Computed values

Formula, Symmetry, Theory, Remark, Result
thallium strontium actinium bromide (TlSrAcBr6), No. 163, r2SCAN+rVV10, -, electric field gradient (EFG) Vzz at thallium nuclei 3.37 ×10²¹ V/m²; (Vxx − Vyy)/Vzz at the Tl site 0.00; electric field gradient (EFG) Vzz at strontium nuclei 1.14 ×10²¹ V/m²; (Vxx − Vyy)/Vzz at the Sr site 0.00; Sr quadrupolar coupling magnitude 8.41 MHz; Sr NQR frequency ν_NQR (highest line) 1.40 MHz
V2Fe5SiB2, No. 127, DFT-r2SCAN, -, elastic constant C11 530 GPa; elastic constant C12 175 GPa; elastic constant C13 165 GPa; elastic constant C33 556 GPa; elastic constant C44 213 GPa; elastic constant C66 200 GPa
PbC4O4 (lead(II) squarate), No. 141, r2SCAN shifted to the HSE06 gap, -, direct-transition absorption onset at α = 1 × 10⁴ cm⁻¹ 4.83 eV; calculated absorption onset relative to the band gap 0.46 eV; direct-transition absorption onset at α = 10 × 10⁴ cm⁻¹ 5.06 eV; α_direct at λ = 589 nm 0.00 per μm; ideal solar conversion efficiency of a 0.5 micron thick PV cell without phonon-assisted absorption 0.0 %
gadolinium osmium boride (GdOsB2), No. 62, DFT-r2SCAN, -, density of states at the Fermi energy 0.40 per eV per atom
silver scandium tin selenide (AgScSnSe3), No. 62, DFT-HSE06, -, calculated band gap 1.34 eV
Ti5Ta2Nb2 intermetallic, No. 2, DFT-r2SCAN, -, average volume of titanium atoms by Bader partitioning 14.0 Å^3; average volume of tantalum atoms by Bader partitioning 23.1 Å^3; average volume of niobium atoms by Bader partitioning 21.1 Å^3
strontium gold zinc silicide (SrAu2ZnSi), No. 119, DFT-r2SCAN, -, Fermi-level DOS projected onto Sr 4d orbitals (per eV per Sr atom) 0.44; Fermi-level DOS projected onto Au 5d orbitals (per eV per Au atom) 0.075; Fermi-level DOS projected onto Zn 3d orbitals (per eV per Zn atom) 0.007; Fermi-level DOS projected onto Si 3p orbitals (per eV per Si atom) 0.48
copper nickel indium selenide (CuNi4InSe8), No. 216, DFT-r2SCAN, -, 3d-projected electron count per Cu site in the occupied bands 9.6; mean energy of the filled copper 3d states measured from the Fermi level -2.54 eV; 3d-projected electron count per Ni site in the occupied bands 8.5; mean energy of the filled nickel 3d states measured from the Fermi level -2.72 eV; 5s-projected electron count per In site in the occupied bands 1.0; mean energy of the filled indium 5s states measured from the Fermi level -7.01 eV
Ca3Ag7Al2 intermetallic, No. 166, DFT-r2SCAN, -, volume-normalized absorption cross section of a small nanosphere in water (400–700 nm) 36 μm²/μm³; volume-normalized absorption cross section of a small nanosphere in water (700–1350 nm) 3.2 μm²/μm³
RbAgNpBr6, P-31c, r2SCAN+U, -, Np-projected spin moment magnitude from a calculation with spin-orbit coupling 2.85 μB; net spin magnetic moment including spin–orbit interaction 2.88 μB per formula unit
barium thulium telluride (BaTm2Te4), No. 62, DFT-HSE06, 4f levels left out, calculated direct band gap 1.34 eV; calculated band gap with SOC 1.11 eV; calculated lowest direct energy gap with spin–orbit effects 1.11 eV
Zr3Rh2Ir, Cmmm, DFT-r2SCAN, -, "CIE L* 69; CIELAB red-green coordinate a* 13; b* coordinate in CIELAB colour space 6; CIE 1976 a,b chroma 14"